| Crystal | Space group | Case | Method | Remark | Result |
|---|---|---|---|---|---|
| ruthenium monoaluminide (RuAl) | #221 | randomly distributed Al vacancies, 2.8 per 100 lattice sites, or 6% of the Al sites, begun with parallel moments | LDA on PBEsol geometries | relaxed without spin | Fermi-level DOS per atom 0.84 states/(eV atom) |
| wolfram (W) | #229 | random distribution of Re on the W sublattice, 25.0 per 100 lattice sites | r2SCAN on PBEsol geometries | - | Fermi-level DOS per atom 0.63 states/(eV atom) |
| Pt$_{2}$Al$_{3}$ | #164 | suspended (10-10)-oriented film, 0.44 nm in thickness,, 4 atomic layers, both faces Al-terminated | RPBE on rescaled r2SCAN geometries | - | Fermi-level DOS per atom 0.334 states/(eV atom) |
| tantalum(III) nitride (TaN) | #187 | freestanding NW (wire axis ∥ [2-1-10], D = 1.56 nm), 52 atoms per repeat, as Ta26N26 | PBEsol on rescaled r2SCAN geometries | - | Fermi-level DOS per atom 0.314 states/(eV atom) |
| nickel monoaluminide (NiAl) | #221 | random distribution of W on the Al sublattice, 6.1 per 100 lattice sites, or 12% of the Al sites | LDA on PBEsol geometries | - | Fermi-level DOS per atom 0.47 states/(eV atom) |
| palladium monosilicide (PdSi) | #62 | suspended (010)-oriented film, 0.86 nm in thickness,, 5 atomic layers | r2SCAN meta-GGA | - | Fermi-level DOS per atom 0.429 states/(eV atom) |
| trivanadium silicide (V$_{3}$Si) | #223 | vanadium atoms randomly occupying silicon lattice sites, 6.2 per 100 lattice sites, or 25% of the Si sites | r2SCAN on PBEsol geometries | - | Fermi-level DOS per atom 1.2 states/(eV atom) |
| vanadium disilicide (VSi$_{2}$) | #180 | random distribution of interstitial oxygen, 12.2 per 100 lattice sites, begun with parallel moments | LDA on PBEsol geometries | the interstitials may not be on their most stable site | Fermi-level DOS per atom 0.46 states/(eV atom) |
| Rh | Fm-3m | randomly placed I atoms on Rh sites, 2.9 per 100 lattice sites | r2SCAN on PBEsol geometries | - | Fermi-level DOS per atom 1.2 states/(eV atom) |
| dinickel silicide (Ni$_{2}$Si) | #62 | freestanding NW (wire axis ∥ [001], D = 0.76 nm), 30 atoms per repeat, as Ni20Si10 | PBEsol on rescaled r2SCAN geometries | - | Fermi-level DOS per atom 0.802 states/(eV atom) |
| titanium trialuminide (Al$_{3}$Ti) | #139 | anti-site disordering, D022 structure, long-range order parameter 0.75, where 1 is ordered and 0 random, begun with parallel moments | r2SCAN on PBEsol geometries | this functional tends to overestimate metals' moments; relaxed without spin | Fermi-level DOS per atom 0.45 states/(eV atom); total energy per atom referenced to the perfect lattice 0.111 eV per atom |
| Co | P63/mmc | free-standing 0.79 nm thick (0001) film, 4 atomic layers, with 9.6 F atoms/nm² adsorbed in an ordered layer on the top face | r2SCAN on rescaled PBEsol geometries | a lower magnetic state may have been missed | Fermi-level DOS normalized per conductor atom 0.447 states/(eV atom) |
| Al$_{2}$Sc | #227 | freestanding NW (wire axis ∥ [110], D = 0.62 nm), 9 atoms per repeat, as Al6Sc3 | r2SCAN meta-GGA | magnetic here, unlike the bulk, perhaps spuriously; functionals differ widely on its moments | Fermi-level density of states D(E$_{F}$) after broadening (E$_{F}$ lying in the energy gap) 0.126 states/(eV atom) |
| hafnium disilicide (HfSi$_{2}$) | #63 | suspended (110)-oriented film, 0.47 nm in thickness,, 8 atomic layers, both faces Si-terminated and cut 0.38 Å above the next Si layer | r2SCAN meta-GGA | - | Fermi-level DOS per atom 0.395 states/(eV atom) |
| non-crystalline Ti$_{36}$Si$_{54}$C$_{10}$ | - | melt-quenched | DFT (PBEsol) | some light atoms bonded to each other; a learned potential made the glass | DOS(E$_{F}$) 0.51 states/(eV atom) |
| elemental tantalum (Ta) | #229 | random distribution of W on the Ta sublattice, 25.0 per 100 lattice sites | r2SCAN on PBEsol geometries | - | Fermi-level DOS per atom 0.95 states/(eV atom) |
| niobium monoarsenide (NbAs) | #109 | suspended (001)-oriented film, 2.95 nm in thickness,, 20 atomic layers, unlike faces with the top one Nb-terminated, with 8.3 F atoms/nm² adsorbed in an ordered layer on the top face | r2SCAN meta-GGA | - | Fermi-level DOS normalized per conductor atom 0.241 states/(eV atom) |
| non-crystalline Ti$_{54}$N$_{36}$O$_{10}$ | - | melt-quenched | DFT (PBEsol) | one sample is partly crystalline; a learned potential made the glass | DOS(E$_{F}$) 0.51 states/(eV atom) |
| Os$_{2}$Al$_{3}$ | #139 | suspended (110)-oriented film, 0.66 nm in thickness,, 3 atomic layers | RPBE on rescaled r2SCAN geometries | - | Fermi-level DOS per atom 0.867 states/(eV atom) |
| cobalt monoaluminide (CoAl) | #221 | random distribution of interstitial oxygen, 11.8 per 100 lattice sites, begun with parallel moments | r2SCAN on PBEsol geometries | the interstitials may not be on their most stable site; not fully relaxed; this functional tends to overestimate metals' moments | Fermi-level DOS per atom 0.30 states/(eV atom) |
| Pt2Si | I4/mmm | free-standing 1.83 nm thick (112) film, 9 atomic layers | PBEsol + non-self-consistent spin-orbit coupling on rescaled r2SCAN geometries | - | Fermi-level DOS per atom 0.322 states/(eV atom) |
| Ru$_{2}$Al$_{3}$ | #139 | freestanding NW (wire axis ∥ [100], D = 0.75 nm), 10 atoms per repeat, as Al6Ru4 | r2SCAN meta-GGA | magnetic here, unlike the bulk, perhaps spuriously; functionals differ widely on its moments; another spin state competes | Fermi-level DOS per atom 0.582 states/(eV atom) |
| amorphous Ta36Si24C40 | - | melt-quenched | DFT (PBEsol) | some light atoms bonded to each other; a learned potential made the glass | DOS(E$_{F}$) 0.32 states/(eV atom) |
| cobalt disilicide (CoSi$_{2}$) | #225 | random distribution of F on the Co sublattice, 5.8 per 100 lattice sites, or 17% of the Co sites | LDA on PBEsol geometries | many defects may have changed form on relaxing; not fully relaxed | Fermi-level DOS per atom 0.23 states/(eV atom) |
| non-crystalline Ti$_{48}$B$_{12}$N$_{40}$ | - | melt-quenched | DFT (PBEsol) | some light atoms bonded to each other; a learned potential made the glass | DOS(E$_{F}$) 0.43 states/(eV atom) |
| osmium monosilicide (OsSi) | #221 | freestanding NW (wire axis ∥ [100], D = 1.15 nm), 24 atoms per repeat, as Os12Si12 | r2SCAN meta-GGA | magnetic here, unlike the bulk, perhaps spuriously; another spin state competes; another spin state is nearly tied, and may conduct very differently | Fermi-level DOS per atom 0.550 states/(eV atom) |
| Al$_{3}$Hf | #139 | suspended (001)-oriented film, 1.99 nm in thickness,, D022 structure, 9 atomic layers, both faces Al-terminated | PBEsol + non-self-consistent spin-orbit coupling on rescaled r2SCAN geometries | - | Fermi-level DOS per atom 0.383 states/(eV atom) |
| tantalum(IV) carbide (TaC) | #225 | freestanding NW (wire axis ∥ [100], D = 1.01 nm), 32 atoms per repeat, as Ta16C16 | PBEsol + non-self-consistent spin-orbit coupling on rescaled r2SCAN geometries | - | Fermi-level DOS per atom 0.355 states/(eV atom) |
| copper dialuminide (CuAl$_{2}$) | #140 | random distribution of Sn on the Al sublattice, 6.2 per 100 lattice sites, or 9% of the Al sites | r2SCAN on PBEsol geometries | - | Fermi-level DOS per atom 0.31 states/(eV atom) |
| trinickel aluminide (Ni$_{3}$Al) | #221 | random distribution of interstitial oxygen, 5.8 per 100 lattice sites, begun with parallel moments | r2SCAN on PBEsol geometries | any ferromagnetism of this host is weak, and may not be real; this functional tends to overestimate metals' moments | Fermi-level DOS per atom 0.67 states/(eV atom) |
| Cu | Fm-3m | randomly placed Ag atoms on Cu sites, 25.0 per 100 lattice sites | r2SCAN on PBEsol geometries | - | Fermi-level DOS per atom 0.28 states/(eV atom) |
| tantalum monophosphide (TaP) | #109 | suspended (001)-oriented film, 2.85 nm in thickness,, 20 atomic layers, unlike faces with the top one Ta-terminated | PBEsol on rescaled r2SCAN geometries | functionals differ widely on its moments | Fermi-level DOS per atom 0.295 states/(eV atom) |